Computed values

| Compound | Symmetry | Case | Method | Result |
|---|---|---|---|---|
| AsGaIn3P3 | P3m1, No. 156 | - | r²SCAN | calculated widest DOS gap near the Fermi level E_F 0.448 eV; calculated HOMO-LUMO energy gap ΔE_HL 0.448 eV |
| CaO6Sr5(010) | C2/m, No. 12 | thickness t = 16.1 Å | HSE06 | CBM depth below vacuum 0.98 eV |